tetragonal lithium metaborate | DD-r2SCANH | minimum direct energy gap less the fundamental gap with the dielectric-dependent hybrid DD-r²SCANH: 0.05 eV
Be1 Mg1 Se2 (I-42d) | DD-r2SCANH with spin-orbit coupling | minimum direct energy gap less the fundamental gap with the dielectric-dependent hybrid DD-r²SCANH: 0.00 eV
Cs1 F5 O1 W1 (Cm) | DD-r2SCANH with spin-orbit coupling | minimum direct energy gap less the fundamental gap with the dielectric-dependent hybrid DD-r²SCANH: 0.04 eV
P1 Rh1 S1 (P213) | DD-r2SCANH with spin-orbit coupling | minimum direct energy gap less the fundamental gap with the dielectric-dependent hybrid DD-r²SCANH: 0.25 eV
AlPO4 (I-4) | DD-r2SCANH | minimum direct energy gap less the fundamental gap with the dielectric-dependent hybrid DD-r²SCANH: 0.00 eV
tin(IV) oxide (SnO2) (Pnma) | DD-r2SCANH with spin-orbit coupling | minimum direct energy gap less the fundamental gap with the dielectric-dependent hybrid DD-r²SCANH: 0.00 eV
Cs2 Hg6 S7 (P42nm) | DD-r2SCANH with spin-orbit coupling | minimum direct energy gap less the fundamental gap with the dielectric-dependent hybrid DD-r²SCANH: 0.00 eV
strontium zincate (SrZnO2) (Pnma) | DD-r2SCANH with spin-orbit coupling | minimum direct energy gap less the fundamental gap with the dielectric-dependent hybrid DD-r²SCANH: 0.00 eV
Ra1 Rb2 S4 Si1 (I-42m) | DD-r2SCANH with spin-orbit coupling | minimum direct energy gap less the fundamental gap with the dielectric-dependent hybrid DD-r²SCANH: 0.12 eV
gamma-Ca2SiO4 (Pnma) | DD-r2SCANH | minimum direct energy gap less the fundamental gap with the dielectric-dependent hybrid DD-r²SCANH: 0.13 eV
Cs1 O8 P3 (P1) | DD-r2SCANH with spin-orbit coupling | minimum direct energy gap less the fundamental gap with the dielectric-dependent hybrid DD-r²SCANH: 0.16 eV
Li2LuScO4 (P2/c) | DD-r2SCANH with spin-orbit coupling | minimum direct energy gap less the fundamental gap with the dielectric-dependent hybrid DD-r²SCANH: 0.05 eV